First-principles data

According to MACE-MPA-0 (machine-learned potential), Mg2Cd3ZnO6 (C2) (remark: without LO-TO splitting) has a highest-frequency Γ mode without LO–TO splitting of 580 cm^-1.